Simulation summary

LiAsSe2 (R-3m) was studied in PBE, where its formation energy per atom equals -0.5 eV atom⁻¹. Ga3PAs2 (P3m1) (pressurized to 4 GPa) was studied in GLLB-SC, where its mh* (harmonic average over directions) equals 0.196 m_e. Within PBEsol, TaWCN (P31m) is found to have a mean density of states in a window of roughly ±0.4 eV centred on EF of 0.112 states/eV per atom. Within r2SCAN, SiH (P-3m1) (-3% (0001) biaxial strain, out-of-plane dimension fixed) is found to have a calculated Eg (direct) of 2.441 eV. GeSiCSn (Pmm2) (pressurized to 4 GPa) was studied in LDA, where its mean density of states in a window of roughly ±0.2 eV centred on EF equals 0.271 states/eV per atom and its average band velocity magnitude at EF equals 8.331 10⁵ m/s. Within rev-vdW-DF2, TiMo2ReS8 (P-6m2) is found to have a V/N of 18 Å3/atom. In2SbBi (P4mm) was studied in PBE+D3(BJ), where its mean density of states in a window of roughly ±0.2 eV centred on EF equals 0.275 states/eV per atom and its average band velocity magnitude at EF equals 6.512 10⁵ m/s. A freestanding sheet of ZrSn3S8 was studied in PBE, where its mh* (harmonic average over directions) equals 0.380 m_e. Ta3Si (Pm-3n) (same cell size and shape as V3Si) was studied in r2SCAN, where its min. optical phonon freq. at Γ (imag. as negative) equals 117.6 cm-1. Within GFN1-xTB (tight binding), 27R-silicon carbide is found to have an electron effective mass m* of 0.57 m_e. Measurements on SiC (α, wurtzite, P63mc) find an electron mass of 0.6 m_e. VSi3C4 (P3m1) (same cell size and shape as ZrSi3C4) was studied in PBE, where its total magnetic moment per atom equals 0.1 μB per atom. Within PBE, ordered Hf0.5Ti0.5SiC2 (P3m1) (+3% equibiaxial strain in (0001)) is found to have a strain energy of 22.35 meV per atom and a half-trace of the in-plane stress tensor (compression negative) of 9.336 GPa.